{"formula": "ordered In0.75Ga0.25Te", "sg": "Pmmm", "case": "[010] axis strained uniaxially by -2.4%", "xc": "PBEsol", "calculated band gap [eV]": 0.00}
{"formula": "AuLaSe", "sg": "P4/nmm", "xc": "HSE06", "remark": "doubtful: it includes the strain energy of another functional's geometry", "formation energy [eV per atom]": -1.28}
{"formula": "Al3SSe2", "sg": "C2/c", "xc": "r2SCAN", "calculated band gap [eV]": 0.00}
{"formula": "Ga2Se6Sr3", "sg": "I4/mmm", "xc": "LAK", "calculated band gap [eV]": 0.00}
{"formula": "Ag2GeS3", "sg": "Cc", "case": "+3% biaxial strain in the (001) plane", "xc": "rMGGAC", "hole mass (harmonic mean over directions) [m_e]": 0.962}
{"formula": "Pd3Co7", "sg": "C2/m", "xc": "HSE06", "magnetic moment [μB per atom]": 1.51}
{"formula": "AsPt5Sc", "sg": "P4/mmm", "case": "cell parameters taken from YPt5As", "xc": "r2SCAN", "mean distance to the nearest neighbour [Å]": 2.661, "mean distance from the Sc site to its 12 nearest neighbours [Å]": 2.867}
{"formula": "Au3Ti4", "sg": "I4/mmm", "xc": "GAM", "formation energy [eV per atom]": -0.18}
{"formula": "HfV3Cd2C2", "sg": "P3m1", "xc": "PBEsol", "formation energy [eV per atom]": -0.38}
{"formula": "Co7IrTi8", "sg": "I4/mmm", "case": "at 4 GPa", "xc": "r2SCAN", "magnetic moment [μB per atom]": 0.44}
{"formula": "VWO5", "sg": "C2/c", "xc": "LDA", "remark": "doubtful: it includes the strain energy of another functional's geometry", "formation energy [eV per atom]": -2.58}
{"formula": "Ca2PtRh3", "sg": "R-3m", "xc": "PBEsol", "density of states within about 0.2 eV of the Fermi level [states/eV per atom]": 0.811}
{"formula": "BaGeS4Sr", "sg": "P2_1/m", "case": "under uniaxial strain of -2.4% in the [100] direction, other dimensions fixed", "xc": "HSE06", "calculated band gap [eV]": 3.66}
{"formula": "FeRu3", "sg": "I4/mmm", "xc": "PBEsol", "remark": "not the ground state", "calculated band gap [eV]": 0.00}
{"formula": "B5N3As2", "sg": "Cm", "case": "+1% biaxial strain in the (001) plane", "xc": "PBEsol", "density of states within about 0.2 eV of the Fermi level [states/eV per atom]": 0.023, "energy relative to the unstrained cell [meV/atom]": 2.411, "mean in-plane stress, positive in tension [GPa]": 4.774}
{"formula": "HgPd7", "sg": "Fm-3m", "xc": "PBEsol+DMFT", "calculated band gap [eV]": 0.00}